Computed values

Task: estimate the PET-MAD (a learned potential) result for the O–Si(IV)–O pathway for silicon migration at the interface between (110) silicon and SiO2 at a strain of +3.2% (model A, around site 8, 129° and 153° Si–O–Si angles).
Answer: reaction energy ΔE for the diffusion step -0.550 eV and migration energy 0.42 eV

Task: estimate the hybrid DFT (HSE06) result for O moving by the Si⁰-Si²⁺-O route (entry no. 35, 2.37 Å Si-Si bond, 142° Si-O-Si bridge) in model A of the SiO2-on-Si(001) interface with +2.0% applied strain.
Answer: reaction energy ΔE for the diffusion step 5.48 eV